Calculated properties

r²SCAN+rVV10 run on Ca2 Cu3 [P-3m1, no. 164] finished: V/N = 23.4 Å³/atom
r²SCAN+rVV10 run on Mg1 Pd1 Y1 [P-62m, no. 189], Ag-for-Mg substitution, 1 in every 9 substituted finished: N(E) within ~0.4 eV of E_F = 0.692 states/eV per atom